Computed values

When MnSeTe (space group P21/c) (uniaxial [001] strain of +1.2%) is calculated with PBEsol, the average DOS within approximately ±0.4 eV of the Fermi level is 0.671 states/eV per atom, the electron spin polarization in an energy window around E_F is 8.67 %, the largest atomic spin magnetic moment is 3.214 μB, the E_strained − E_unstrained is 1.090 meV per atom and the uniaxial tensile stress (negative in compression) is 1.840 GPa.

We ran TPSS on Hf2CN (space group P2/m) and found that its average DOS within approximately ±0.4 eV of the Fermi level is 0.222 states/eV per atom.

We ran optB88-vdW on TaNb3Se8 (space group P2/m) and found that its average DOS within approximately ±0.4 eV of the Fermi level is 0.656 states/eV per atom.

We ran AM05 on MnRuCo2Pt2Ni2 (space group P4/mmm) and found that its average DOS within approximately ±0.4 eV of the Fermi level is 1.194 states/eV per atom, its electron spin polarization in an energy window around E_F is -7.09 % and its largest atomic spin magnetic moment is 3.424 μB.